Computed values

compound	symmetry	theory	bulk modulus [GPa]
ZrOsInGa<sub>4</sub>	P4/mmm	DFT-r2SCAN	119